Relaxed structures from a DFT study of N on As's site at the B core of the 90° Shockley partial in BAs (F-43m)

They can include metastable forms and reference structures, such as a clean host or a free molecule. Learned potentials proposed many of the starting structures, and made any amorphous part.

The defect in the dipole's cell (As287B288N), relaxed in r2SCAN:
576
Lattice="16.5858 -16.6472 0.0114 18.557 16.6472 -0.0169 0 0 13.5337" pbc="T T T"
As 17.332 -14.211 0.02
B 19.248 -13.511 0.017
As 13.285 -11.436 0.015
As 19.157 -11.436 0.013
B 15.239 -10.738 0.017
B 21.073 -10.716 0.01
As 15.203 -8.655 0.012
As 21.042 -8.661 0.008
B 17.163 -7.97 0.012
As 17.183 -5.893 0.012
As 22.987 -5.922 0.003
B 24.93 -5.262 0.02
B 7.256 -5.17 0.014
B 13.263 -5.169 0.004
B 19.147 -5.207 0.009
As 24.964 -3.21 0.03
As 30.635 -3.223 -0.002
As 13.365 -3.083 0.018
As 19.232 -3.132 0.01
B 21.202 -2.451 0.001
B 3.21 -2.439 0.019
B 15.375 -2.411 0.012
As 15.588 -0.337 0.025
B 0.994 0.348 0.026
B 6.736 0.33 0.038
B 17.57 0.353 0.005
As 17.799 2.425 0.01
As 29.995 2.385 0.015
As 12.069 2.558 0.025
B 25.824 3.024 0.034
B 19.786 3.119 0.007
B 31.937 3.133 0.009
B 14.006 3.18 0.01
As 25.845 5.146 0.013
As 14.075 5.229 0.01
As 19.887 5.194 0.007
B 16.017 5.903 0.006
B 21.869 5.877 0.009
B 27.831 5.872 -0.005
As 10.245 7.973 -0.006
As 16.045 7.963 0.007
As 21.896 7.962 0.006
B 12.184 8.636 0.015
B 17.984 8.658 0.004
B 23.865 8.66 0.01
As 12.175 10.675 0.032
As 17.961 10.73 0.005
As 23.845 10.753 -0.002
B 14.095 11.374 -0.003
B 19.894 11.427 0.005
As 19.828 13.505 0.001
B 15.933 14.18 -0.004
B 26.903 -2.581 0.108
As 3.003 -0.351 0.053
B 11.612 0.575 0.299
As 27.21 -0.585 0.409
B 9.956 0.56 0.993
As 29.487 -0.551 1.546
As 9.329 2.532 1.525
B 10.274 -5.123 1.646
As 10.299 -3.009 1.581
B 7.363 5.954 1.641
As 14.409 -14.212 1.71
B 16.338 -13.504 1.712
As 16.238 -11.431 1.707
As 22.044 -11.418 1.689
B 12.254 -10.773 1.704
B 18.177 -10.74 1.705
As 12.23 -8.662 1.695
As 18.139 -8.667 1.702
As 23.93 -8.66 1.678
B 8.284 -7.952 1.709
B 14.21 -7.966 1.704
B 20.081 -7.972 1.701
B 25.871 -8.007 1.695
As 25.869 -5.978 1.705
As 14.229 -5.872 1.704
As 20.098 -5.906 1.701
As 8.281 -5.833 1.696
B 16.215 -5.196 1.704
B 22.046 -5.224 1.697
As 22.115 -3.156 1.698
As 4.239 -3.111 1.709
As 16.306 -3.115 1.71
B 29.696 -2.578 1.698
B 24.065 -2.492 1.714
B 6.194 -2.375 1.681
B 12.39 -2.35 1.68
B 18.294 -2.428 1.701
As 18.49 -0.354 1.692
As 24.239 -0.407 1.682
B 20.49 0.342 1.667
B 33.233 0.349 1.683
B 14.702 0.367 1.725
As 3.643 2.44 1.705
As 14.904 2.442 1.703
As 20.747 2.412 1.69
B 28.869 2.995 1.701
B 16.866 3.127 1.702
B 22.782 3.079 1.692
B 5.524 3.168 1.681
B 11.177 3.305 1.684
As 28.822 5.138 1.69
As 16.963 5.198 1.698
As 22.857 5.17 1.696
As 11.201 5.307 1.693
B 24.857 5.841 1.716
B 13.138 5.935 1.698
B 18.924 5.892 1.697
As 13.153 7.971 1.706
As 18.959 7.967 1.696
As 24.871 7.961 1.701
B 15.082 8.657 1.698
B 20.916 8.662 1.696
As 15.063 10.712 1.699
As 20.9 10.744 1.695
B 16.982 11.418 1.695
B 22.856 11.451 1.694
As 16.914 13.487 1.689
B 18.826 14.197 1.692
As 18.622 16.288 1.695
B 27.798 -5.32 1.754
As 27.795 -3.291 1.799
As 12.736 -0.281 1.767
B 3.967 0.363 1.762
As 26.738 2.321 1.775
As 6.034 -0.286 1.853
B 26.194 0.289 1.937
As 9.851 -0.243 3.029
B 8.349 3.265 3.249
B 9.4 -2.301 3.285
As 32.279 -0.381 3.343
B 23.306 0.307 3.345
B 30.234 0.318 3.317
As 8.329 5.288 3.313
As 17.335 -14.209 3.405
B 19.247 -13.502 3.407
As 13.279 -11.442 3.396
As 19.155 -11.436 3.398
B 15.237 -10.743 3.397
B 21.077 -10.739 3.392
As 9.274 -8.674 3.398
As 15.201 -8.66 3.395
As 21.04 -8.679 3.39
B 17.162 -7.974 3.394
B 22.969 -7.99 3.376
B 11.246 -7.948 3.385
As 17.182 -5.898 3.393
As 22.972 -5.949 3.386
As 11.254 -5.83 3.366
B 24.911 -5.319 3.391
B 13.251 -5.158 3.397
B 19.145 -5.208 3.391
B 7.305 -5.11 3.398
As 24.927 -3.299 3.397
As 30.635 -3.207 3.408
As 13.313 -3.062 3.405
As 19.231 -3.135 3.389
As 7.293 -2.98 3.392
B 3.204 -2.44 3.403
B 15.347 -2.406 3.403
B 21.192 -2.448 3.385
As 21.356 -0.371 3.371
As 2.978 -0.35 3.416
As 15.563 -0.333 3.438
B 0.999 0.351 3.392
B 11.794 0.396 3.441
B 17.573 0.353 3.407
As 17.803 2.425 3.392
As 23.716 2.367 3.414
As 29.963 2.396 3.377
As 6.471 2.536 3.396
As 12.028 2.482 3.371
B 13.977 3.143 3.39
B 19.794 3.117 3.385
B 31.926 3.123 3.377
As 25.841 5.135 3.434
As 14.062 5.209 3.388
As 19.893 5.196 3.386
B 27.836 5.849 3.396
B 16.009 5.891 3.388
B 21.877 5.881 3.387
B 10.247 5.965 3.376
As 10.246 7.99 3.387
As 16.041 7.955 3.387
As 21.909 7.973 3.386
B 12.188 8.637 3.401
B 17.982 8.655 3.387
B 23.884 8.676 3.39
As 12.181 10.67 3.421
As 17.964 10.726 3.385
As 23.879 10.786 3.385
B 14.092 11.384 3.396
B 19.901 11.425 3.385
As 19.829 13.499 3.382
B 15.933 14.182 3.377
B 26.823 -2.592 3.506
B 25.814 3.015 3.477
B 6.929 0.542 3.702
As 26.514 -0.588 3.81
B 8.575 0.547 4.408
As 24.227 -0.564 4.929
As 9.19 2.513 4.928
As 10.289 -3.01 5.037
B 33.221 0.347 5.048
B 7.37 5.944 5.03
As 14.393 -14.215 5.09
B 16.329 -13.51 5.096
As 16.233 -11.436 5.092
As 22.041 -11.409 5.095
B 12.278 -10.741 5.09
B 18.173 -10.745 5.091
As 18.134 -8.672 5.087
As 23.934 -8.662 5.065
As 12.246 -8.646 5.081
B 8.282 -7.956 5.09
B 14.219 -7.958 5.086
B 20.076 -7.982 5.082
B 25.869 -7.99 5.087
As 25.869 -5.959 5.096
As 14.237 -5.87 5.083
As 20.088 -5.919 5.082
As 8.281 -5.839 5.087
B 27.802 -5.305 5.123
B 16.221 -5.195 5.084
B 22.031 -5.247 5.077
B 10.269 -5.125 5.064
As 22.084 -3.196 5.077
As 4.22 -3.13 5.098
As 16.316 -3.118 5.082
B 24.023 -2.578 5.074
B 29.655 -2.503 5.086
B 6.154 -2.38 5.14
B 18.302 -2.427 5.08
B 12.342 -2.344 5.119
As 18.503 -0.352 5.089
As 29.477 -0.407 5.055
B 20.48 0.348 5.07
B 3.849 0.358 5.128
B 14.589 0.374 5.142
As 3.64 2.446 5.092
As 14.891 2.442 5.088
As 20.735 2.419 5.082
B 16.863 3.123 5.081
B 22.751 3.101 5.083
B 28.95 3.1 5.099
B 5.528 3.187 5.101
B 11.129 3.177 5.057
As 11.173 5.235 5.062
As 16.962 5.197 5.08
As 22.846 5.185 5.084
As 28.872 5.192 5.088
B 13.118 5.9 5.08
B 18.925 5.887 5.078
B 24.843 5.865 5.101
As 13.141 7.95 5.087
As 18.958 7.963 5.078
As 24.866 7.972 5.088
B 15.078 8.638 5.078
B 20.916 8.655 5.078
As 15.064 10.693 5.076
As 20.896 10.737 5.076
B 16.981 11.416 5.074
B 22.849 11.439 5.079
As 16.918 13.49 5.07
B 18.833 14.197 5.073
As 18.633 16.289 5.062
As 27.793 -3.273 5.159
As 5.802 -0.306 5.189
As 12.51 -0.256 5.236
As 26.986 2.355 5.165
B 27.527 0.312 5.325
As 8.683 -0.281 6.414
B 9.129 -2.327 6.665
As 21.435 -0.379 6.728
As 32.352 -0.374 6.748
B 23.486 0.308 6.7
B 30.41 0.311 6.717
As 23.755 2.378 6.745
B 8.343 3.24 6.662
As 8.318 5.271 6.717
As 17.332 -14.211 6.792
B 19.248 -13.511 6.796
As 13.285 -11.436 6.784
As 19.157 -11.437 6.785
B 15.239 -10.738 6.785
B 21.073 -10.716 6.779
As 15.203 -8.655 6.78
As 21.042 -8.661 6.775
As 9.264 -8.637 6.8
B 11.248 -7.95 6.772
B 17.163 -7.97 6.779
B 22.977 -7.972 6.76
As 17.183 -5.893 6.778
As 22.986 -5.922 6.77
As 11.262 -5.846 6.754
B 24.93 -5.262 6.786
B 7.257 -5.168 6.774
B 13.263 -5.17 6.777
B 19.147 -5.207 6.775
As 24.964 -3.21 6.797
As 30.635 -3.223 6.761
As 13.366 -3.083 6.764
As 19.232 -3.132 6.774
B 21.202 -2.451 6.766
B 3.21 -2.44 6.8
B 15.377 -2.411 6.772
As 2.998 -0.353 6.842
As 15.591 -0.337 6.784
B 0.991 0.348 6.804
B 17.572 0.354 6.768
As 6.494 2.446 6.794
As 17.8 2.426 6.774
As 29.995 2.385 6.784
As 12.075 2.562 6.785
B 25.824 3.024 6.803
B 19.787 3.12 6.772
B 31.937 3.133 6.777
B 14.01 3.183 6.773
As 25.845 5.146 6.786
As 14.077 5.231 6.774
As 19.888 5.195 6.773
B 10.245 5.942 6.75
B 16.019 5.905 6.771
B 21.869 5.878 6.775
B 27.831 5.872 6.781
As 10.246 7.973 6.759
As 16.046 7.964 6.771
As 21.897 7.963 6.774
B 12.184 8.636 6.78
B 17.984 8.659 6.768
B 23.866 8.662 6.779
As 12.176 10.676 6.797
As 17.961 10.73 6.765
As 23.846 10.755 6.778
B 14.095 11.374 6.761
B 19.895 11.428 6.765
As 19.829 13.504 6.77
B 15.933 14.18 6.758
As 7.193 -3.101 6.888
B 26.903 -2.58 6.875
B 6.746 0.326 6.885
B 11.629 0.578 7.049
As 27.21 -0.585 7.176
B 9.98 0.571 7.742
As 10.357 -3.007 8.31
As 29.487 -0.552 8.312
As 9.339 2.543 8.289
As 23.93 -8.658 8.445
B 10.269 -5.109 8.425
B 12.459 -2.325 8.448
As 24.239 -0.406 8.449
B 20.491 0.343 8.433
B 11.189 3.312 8.446
B 7.363 5.958 8.41
As 14.407 -14.212 8.477
B 16.336 -13.503 8.481
As 16.238 -11.431 8.475
As 22.042 -11.413 8.461
B 12.254 -10.774 8.474
B 18.176 -10.738 8.474
As 12.232 -8.662 8.467
As 18.139 -8.666 8.47
B 14.211 -7.966 8.473
B 20.081 -7.97 8.467
B 25.871 -8.007 8.462
B 8.263 -7.897 8.506
As 25.87 -5.978 8.472
As 14.233 -5.872 8.472
As 20.098 -5.904 8.467
As 8.234 -5.722 8.512
B 27.799 -5.32 8.521
B 16.218 -5.195 8.471
B 22.046 -5.223 8.463
As 22.115 -3.155 8.464
As 4.209 -3.13 8.505
As 16.31 -3.114 8.472
B 29.697 -2.579 8.463
B 24.065 -2.491 8.481
B 18.296 -2.427 8.465
As 18.492 -0.353 8.456
As 12.766 -0.257 8.523
B 33.227 0.348 8.45
B 14.726 0.378 8.489
As 26.738 2.321 8.543
As 3.651 2.427 8.482
As 20.748 2.413 8.456
As 14.913 2.451 8.467
B 28.869 2.994 8.472
B 16.872 3.13 8.467
B 22.783 3.081 8.459
B 5.524 3.177 8.463
As 28.823 5.136 8.464
As 16.964 5.2 8.464
As 22.856 5.174 8.464
As 11.205 5.314 8.457
B 24.857 5.849 8.485
B 13.142 5.938 8.463
B 18.922 5.89 8.463
As 13.154 7.973 8.471
As 18.953 7.963 8.462
As 24.865 7.975 8.476
B 15.083 8.657 8.463
B 20.905 8.656 8.462
As 15.063 10.712 8.463
As 20.876 10.733 8.457
B 16.98 11.417 8.458
B 22.812 11.44 8.464
As 16.906 13.485 8.451
B 18.812 14.194 8.456
As 18.611 16.286 8.465
As 27.796 -3.291 8.565
B 3.984 0.337 8.556
As 6.076 -0.363 8.711
B 26.194 0.288 8.705
B 6.234 -2.562 8.864
As 9.935 -0.167 9.779
B 9.962 -2.148 10.039
B 8.358 3.271 10.016
B 22.969 -7.988 10.144
As 11.255 -5.821 10.133
As 21.356 -0.37 10.138
As 32.274 -0.382 10.11
B 23.306 0.308 10.112
B 30.232 0.316 10.084
As 29.964 2.392 10.144
As 12.055 2.518 10.139
B 31.925 3.122 10.144
As 8.333 5.293 10.08
B 10.251 5.969 10.143
As 19.792 13.491 10.148
B 15.93 14.181 10.144
As 17.334 -14.21 10.171
B 19.247 -13.505 10.173
As 13.28 -11.443 10.163
As 19.155 -11.437 10.165
B 15.237 -10.743 10.164
B 21.074 -10.732 10.158
As 15.203 -8.661 10.162
As 21.039 -8.674 10.157
As 9.265 -8.649 10.165
B 17.164 -7.973 10.161
B 11.244 -7.939 10.152
As 17.184 -5.896 10.16
As 22.972 -5.948 10.153
B 24.912 -5.319 10.158
B 13.257 -5.154 10.164
B 19.146 -5.207 10.158
B 7.097 -4.742 10.176
As 24.928 -3.299 10.164
N 6.755 -3.207 10.189
As 30.634 -3.207 10.175
As 13.346 -3.058 10.176
As 19.23 -3.134 10.156
B 3.148 -2.463 10.17
B 15.367 -2.403 10.171
B 21.192 -2.447 10.152
As 2.957 -0.367 10.183
As 15.573 -0.329 10.206
B 0.989 0.35 10.158
B 17.578 0.355 10.175
B 11.869 0.457 10.207
As 17.805 2.427 10.159
As 23.716 2.369 10.181
As 6.482 2.541 10.163
B 25.813 3.017 10.244
B 19.794 3.117 10.152
B 13.998 3.16 10.158
As 25.84 5.141 10.201
As 14.069 5.219 10.155
As 19.89 5.194 10.153
B 16.014 5.895 10.155
B 21.872 5.88 10.154
B 27.832 5.861 10.163
As 10.248 7.992 10.154
As 16.04 7.956 10.154
As 21.898 7.971 10.153
B 12.19 8.638 10.168
B 17.978 8.652 10.154
B 23.868 8.682 10.157
As 12.183 10.67 10.188
As 17.954 10.721 10.151
As 23.825 10.791 10.153
B 14.094 11.384 10.163
B 19.883 11.417 10.152
B 26.824 -2.593 10.273
B 6.962 0.554 10.453
As 26.515 -0.589 10.577
B 8.598 0.54 11.181
B 6.183 -2.597 11.526
As 24.227 -0.564 11.696
As 9.204 2.516 11.69
As 23.935 -8.66 11.832
As 12.248 -8.645 11.843
B 20.075 -7.98 11.849
B 8.26 -7.901 11.827
As 14.24 -5.87 11.849
As 20.088 -5.918 11.85
As 8.233 -5.73 11.806
B 22.031 -5.246 11.844
B 10.262 -5.106 11.817
As 4.181 -3.157 11.84
As 22.084 -3.196 11.845
As 10.343 -2.997 11.827
B 24.023 -2.578 11.84
As 29.477 -0.408 11.823
B 20.481 0.348 11.839
B 33.217 0.347 11.815
As 3.646 2.436 11.848
As 20.735 2.42 11.85
B 11.138 3.184 11.827
As 11.176 5.24 11.831
As 16.961 5.196 11.848
As 28.873 5.19 11.848
B 7.371 5.945 11.797
B 13.12 5.903 11.848
B 18.922 5.884 11.846
As 18.951 7.956 11.846
As 24.859 7.984 11.847
B 15.078 8.638 11.847
B 20.902 8.646 11.847
As 15.063 10.693 11.846
As 20.868 10.721 11.848
B 16.979 11.415 11.844
B 22.799 11.42 11.845
As 16.909 13.488 11.841
B 18.819 14.195 11.842
As 18.625 16.287 11.827
As 14.392 -14.216 11.856
B 16.328 -13.51 11.86
As 16.233 -11.435 11.858
As 22.039 -11.403 11.857
B 12.278 -10.741 11.854
B 18.172 -10.743 11.856
As 18.135 -8.671 11.854
B 14.22 -7.957 11.851
B 25.87 -7.99 11.854
As 25.87 -5.959 11.864
B 27.803 -5.305 11.891
B 16.224 -5.194 11.851
As 27.794 -3.273 11.927
As 16.32 -3.117 11.855
B 29.656 -2.503 11.855
B 18.304 -2.426 11.851
B 12.399 -2.326 11.892
As 5.826 -0.386 11.863
As 18.503 -0.351 11.859
B 3.869 0.338 11.866
B 14.602 0.381 11.912
As 14.896 2.447 11.859
As 26.986 2.355 11.931
B 16.866 3.124 11.85
B 22.752 3.103 11.851
B 28.951 3.098 11.862
B 5.526 3.199 11.852
As 22.846 5.188 11.85
B 24.843 5.872 11.866
As 13.142 7.951 11.856
As 12.527 -0.241 12.01
B 27.527 0.312 12.092
As 8.686 -0.278 13.173
As 7.186 -3.104 13.423
B 9.129 -2.325 13.409
B 8.344 3.234 13.423
As 9.264 -8.637 13.533
B 22.977 -7.972 13.527
B 11.248 -7.949 13.528
As 11.261 -5.843 13.509
As 21.435 -0.379 13.496
As 32.352 -0.374 13.517
B 23.486 0.308 13.467
B 30.41 0.311 13.484
As 6.489 2.447 13.522
As 23.755 2.377 13.512
As 8.319 5.267 13.481
B 10.245 5.941 13.519
